Formula  Space group  Case  Functional  Remark  Result
cubic ordered Na<sub>0.5</sub>Li<sub>0.5</sub>Pt<sub>2</sub>  F-43m  neutral Vac<sub>Na</sub> center, 24-atom cell  GGA-PBEsol  doubtful  density of states within about 0.4 eV of the Fermi level 0.476 states/eV per atom
trigonal In<sub>3</sub>AlGa<sub>2</sub>P<sub>3</sub>As<sub>3</sub>  P31m  neutral P<sub>As</sub> center (next to 1 Al and 3 In), 36-atom cell  PBE0  -  calculated widest gap near the Fermi level 1.709 eV; calculated gap between filled and empty levels 1.709 eV
alpha-germanium selenide  -  2D sheet, 2 layers  LDA  doubtful  cleavage energy 0.43 J/m2
anatase-type zirconium dioxide  -  (001) surface plane, 10.7 Å film  GGA-PBEsol  -  ionization energy 5.99 eV
MnP-type nickel germanide  -  (100) surface plane, 5.3 Å film  r2SCAN+rVV10  -  surface energy 2.02 J/m2
VSiC2  R3m  (11-20) surface, 6.2 Å film  PET-OMat-S (machine-learned potential)  -  surface energy 2.09 J/m2
trigonal WSiC<sub>2</sub>  P3m1  neutral Vac<sub>C</sub> center (next to 1 Si and 3 W), 36-atom cell  WC  -  density of states within about 0.4 eV of the Fermi level 0.289 states/eV per atom
monoclinic ZrTaS<sub>4</sub>  P2/m  2D sheet, 2 layers  PBE+D3(BJ)  -  mean distance to the nearest neighbour 2.485 Å; height between the outermost atoms 8.818 Å; mean spacing of the layers 5.765 Å